cubic BaO(100)/tetragonal BaTiO₃(100) junction | r2SCAN+rVV10 | work of separation 3.09 J/m2 | shortest interatomic distance across the interface 1.95 Å | interface dipole potential -3.05 eV
PtTa on top of amorphous HfSiO₄ | r2SCAN with HSE06 band edges (remark: a learned potential made the glass; doubtful) | φ_Bp 4.28 eV
F-43m ZnS(110) on I-42d CuGaSe2(110) | r2SCAN+rVV10 | work of separation 1.17 J/m2 | shortest interatomic distance across the interface 2.25 Å | interface dipole potential -0.0960 eV
cubic Xe(111)/rock-salt KF(100) junction | r2SCAN+rVV10 | work of separation 0.117 J/m2 | shortest interatomic distance across the interface 3.86 Å | interface dipole potential 0.0107 eV
monoclinic As₂Te₃(001)/monoclinic As₂S₃(010) junction | r2SCAN+rVV10 | work of separation 0.258 J/m2 | shortest interatomic distance across the interface 2.99 Å | interface dipole potential 0.00778 eV
TaSe₂Cl₂ bilayer | r2SCAN+rVV10 | out-of-plane interlayer force constant per unit area 43.6 GPa/nm | tangential stiffness 12.2 GPa/nm | vertical distance between the layers' facing surface atoms 2.23 Å
Cmcm CaTi2O4(001) on P-4m2 Si3Ge(210) [diamond structure (310)] | r2SCAN+rVV10 with HSE06 band edges (remark: this method failed a lab check: a barrier's change between two metals on one substrate) | φ_Bn 0.706 eV | φ_Bp 0.119 eV
Fm-3m BaTe(100) on Fm-3m Rb2Te(111) | r2SCAN+rVV10 | work of separation 0.311 J/m2 | shortest interatomic distance across the interface 3.44 Å | interface dipole potential 1.28 eV
cubic PbTe(100)/tetragonal TeO₂(101) heterojunction | r2SCAN+rVV10 with HSE06 band edges | valence band offset (PbTe relative to TeO₂) 2.33 eV | conduction band offset (PbTe relative to TeO₂) -1.41 eV
cubic BaO(100)/anti-Ruddlesden-Popper Ca₄P₂O(001) junction | r2SCAN+rVV10 | work of separation 0.867 J/m2 | shortest interatomic distance across the interface 2.30 Å | interface dipole potential -1.84 eV
I4/mcm CoSn2(101) on R-3 In6WO12(12-3-1) | r2SCAN+rVV10 | shortest interatomic distance across the interface 1.90 Å | interface dipole potential -0.264 eV
Pm-3m ScF3(110) on I-42d CuGaS2(101) | r2SCAN+rVV10 | work of separation 0.703 J/m2 | shortest interatomic distance across the interface 1.89 Å | interface dipole potential 1.44 eV
Ta3Si (space group P42/n) | r²SCAN | net magnetic moment μ 0.0 μ_B/atom
cubic TaC(100)/trigonal Ta₂C(0001) junction | r2SCAN+rVV10 | work of separation 4.15 J/m2 | shortest interatomic distance across the interface 2.24 Å | Φ(TaC) − Φ(Ta₂C) -1.39 eV
monolayer MoTe2 on In(101) | r2SCAN+rVV10 | unrelaxed work of adhesion 0.433 J/m2 | monolayer–substrate separation 3.40 Å | contact work function 3.92 eV | change in E_vac after adding the 2D layer 0.152 eV
film of CaGe on Ge(111) | r²SCAN | interface energy 0.647 J/m2
Fm-3m Al(110) on P-3m1 Cs2PtC2(10-10) | r2SCAN+rVV10 (remark: this method failed a lab check: work of separation) | work of separation 0.323 J/m2
tetragonal SnO₂(100)/tetragonal HfO₂(001) junction | r2SCAN+rVV10 | work of separation 1.98 J/m2 | shortest interatomic distance across the interface 1.99 Å | interface dipole potential 0.470 eV
Fm-3m SrS(100) on Fd-3m ZnCr2O4(100) | r2SCAN+rVV10 | shortest interatomic distance across the interface 2.38 Å | interface dipole potential -1.43 eV
Fm-3m RbI(100) on Pnna GeAsSe(001) | r2SCAN+rVV10 | work of separation 0.231 J/m2 | shortest interatomic distance across the interface 3.77 Å | interface dipole potential -0.127 eV
monoclinic Lu₂WO₆(001)/pyrochlore Ca₂Nb₂O₇(110) heterojunction | r2SCAN+rVV10 with HSE06 band edges | valence band offset (Lu₂WO₆ relative to Ca₂Nb₂O₇) -1.46 eV | conduction band offset (Lu₂WO₆ relative to Ca₂Nb₂O₇) 0.356 eV
GaAs₁₋ₓSbₓ (x = 0.875)–InₓAl₁₋ₓAs (x = 0.5) heterointerface (substrate: AlAs₀.₂₅Sb₀.₇₅(001)) | HSE06 + spin-orbit coupling | conduction band offset (In₀.₅Al₀.₅As relative to GaAs₀.₁₂₅Sb₀.₈₇₅) -0.172 eV | valence band offset (GaAs₀.₁₂₅Sb₀.₈₇₅ relative to In₀.₅Al₀.₅As) 0.718 eV | computed E_g(GaAs₀.₁₂₅Sb₀.₈₇₅) 0.581 eV | computed E_g(In₀.₅Al₀.₅As) 1.13 eV
CaLuThB3N6 (space group P-1) | r²SCAN | net magnetic moment μ 0.0 μ_B/atom
film of Rh₂Si on BeTe(110) | r²SCAN | interface energy 1.07 J/m2